* monoclinic Sc2SiO5 (P21/c, #14): r2SCAN cell volume per atom 11.1 Å^3/atom
* triclinic TlV2Cl8 (thallium vanadium chloride) (P-1, #2): r2SCAN cell volume per atom 25.2 Å^3/atom